DFT results

compound	space group	theory	remark	heat of formation [eV atom⁻¹]
Mg2Zn3S4Se	I-4m2	r2SCAN+D3(BJ)	doubtful: it includes the strain energy of another functional's geometry	-1.2
Bi4SnSc5	I4/m	vdW-DF3-opt2	doubtful: it includes the strain energy of another functional's geometry	-0.7
ordered YAgSe0.25S0.75Te	Cm	LDA	doubtful: it includes the strain energy of another functional's geometry	-1.2
Sb2SeTe2	P-1	r2SCAN+D3(BJ)	-	-0.2
Au3Sc	Pmmn	LDA	doubtful: it includes the strain energy of another functional's geometry	-0.7
ordered AgAl0.5Ga0.5S0.5Se1.5	P1	LDA	-	-0.5
Ag5NaAs2S8	Pm	PBEsol	-	-0.2
ordered In0.5Ga0.5Sb	I-42d	PBEsol	-	-0.1
YCuIn	P-62m	HSE06	doubtful: it includes the strain energy of another functional's geometry	-0.5
Ga2S2Te	I41md	SG4	-	-0.5
β-OsP4	P-1	r2SCAN+rVV10	doubtful: it includes the strain energy of another functional's geometry	-0.5
ordered PbTe0.5Se0.5	Pmmm	r2SCAN+rVV10	-	-0.6
ordered SnSi2.5Ge0.5C3	Cm	PBEsol	-	0.2
In3BP4	Pmm2	AM05	doubtful: it includes the strain energy of another functional's geometry	-0.1
Ge2Bi2Se5	P-3m1	MS0	doubtful: it includes the strain energy of another functional's geometry	-0.2
Sc5MgSe6	C2/m	r²SCAN	-	-1.7